Q: What does transition-state theory on rev-vdW-DF2//r²SCAN+rVV10 give for tetrakis(dimethylamido)hafnium adsorbed on a full inhibitor layer of aniline (bound by aniline + OH* → C6H6N* + H2O; 4.6 per nm²), less one molecule per cell, on hydroxylated monoclinic HfO$_2$($\bar{1}$11) slab with a terminal OH density of 2.3 nm⁻² and a bridging OH density of 2.3 nm⁻² (at a gas pressure of 10 Pa, in a 1.31 nm² simulation cell) (remark: not checked against measurements; with estimated vibrations)?
A: The log10 of the equilibrium fractional coverage by the intact molecule, ignoring reactions (250 °C) is -10.2.

Q: What does transition-state theory on optB88-vdW//r²SCAN+rVV10 give for H2O adsorbed on a full inhibitor layer of (diethylamino)trimethylsilane (bound by SiMe3(NEt2) → SiC7H18N* + ½ H2; 2.0 per nm²) on pristine W(110) (at a gas pressure of 10 Pa, in a 1.48 nm² simulation cell) (remark: r2SCAN+rVV10 missed its lab check on layers' densities and losses)?
A: The log10 of the equilibrium fractional coverage by the intact molecule, ignoring reactions (250 °C) is -9.3.

Q: What does transition-state theory on r²SCAN+rVV10 give for bis(cyclopentadienyl)dimethylhafnium adsorbed on a full inhibitor layer of acetic acid (bound by AcOH → C2H3O2* + ½ H2; 6.7 per nm²), less one molecule per cell, on pristine Cu(111) (at a gas pressure of 10 Pa, in a 1.48 nm² simulation cell) (remark: not checked against measurements; with estimated vibrations)?
A: The log10 of the equilibrium fractional coverage by the intact molecule, ignoring reactions (250 °C) is -9.1.

Task: estimate the transition-state theory on optB88-vdW//r²SCAN+rVV10 result for dicarbonyl(cyclopentadienyl)(ethyl)ruthenium adsorbed on a full inhibitor layer of acetic acid (bound by AcOH → C2H3O2* + ½ H2; 5.6 per nm²), less one molecule per cell, on clean TiN (100) facet (at a gas pressure of 10 Pa, in a 1.78 nm² simulation cell) (remark: not checked against measurements; with estimated vibrations).
Answer: log10 of the equilibrium fractional coverage by the intact molecule, ignoring reactions (250 °C) -1.8

Q: What does transition-state theory on ωB97M-V//r²SCAN+rVV10 give for tetrakis(dimethylamido)zirconium adsorbed on a full inhibitor layer of butanethiol (bound by BuSH + OH* → C4H9S* + H2O; 3.0 per nm²) on hydroxylated monoclinic ZrO2(-111), with 4.5 bridging OH per nm² (1.33 nm² cell, gas at 10 Pa) (remark: not checked against measurements; with estimated vibrations)?
A: The log10 of the equilibrium fractional coverage by the intact molecule, ignoring reactions (250 °C) is -10.1.

Task: estimate the transition-state theory on rev-vdW-DF2//r²SCAN+rVV10 result for tetrakis(dimethylamido)hafnium adsorbed on a full inhibitor layer of aniline (bound by aniline → C6H6N* + ½ H2; 3.9 per nm²), less one molecule per cell, on bare TaN(100) (cubic, distorted) (at a gas pressure of 10 Pa, in a 1.54 nm² simulation cell) (remark: not checked against measurements; its electronic state is in doubt; the ideal slab's distortion is peculiar to this cell; with estimated vibrations).
Answer: log10 of the equilibrium fractional coverage by the intact molecule, ignoring reactions (250 °C) -8.1

Task: estimate the transition-state theory on r²SCAN+rVV10 result for Si(NCO)4 adsorbed on a full inhibitor layer of (dimethylamino)trimethylsilane (bound by SiMe3(NMe2) + H* → SiC3H9* + C2H7N; 0.7 per nm²) on methylated amorphous SiO2 (a model of SiOCH), with 2.8 Si-CH3 and 1.4 OH per nm² (1.45 nm² cell, gas at 10 Pa) (remark: not checked against measurements; one patch of a glass that a learned potential made; the slab may have a lower form; with estimated vibrations).
Answer: log10 of the equilibrium fractional coverage by the intact molecule, ignoring reactions (250 °C) -7.2

Q: What does transition-state theory on rev-vdW-DF2//r²SCAN+rVV10 give for H2 adsorbed on amorphous Ta2O5 with 4.7 OH per nm², carrying the product of Ru(PhEt)(Et-chd) → RuC8H12* + C8H10* (and then C8H10 leaves to the gas) (at a gas pressure of 10 Pa, in a 1.27 nm² simulation cell) (remark: not checked against measurements; includes a rearrangement of the surface; one patch of a glass that a learned potential made; the precursor's own reaction is doubtful; the slab has a lower form)?
A: The log10 of the equilibrium fractional coverage by the intact molecule, ignoring reactions (250 °C) is -9.4.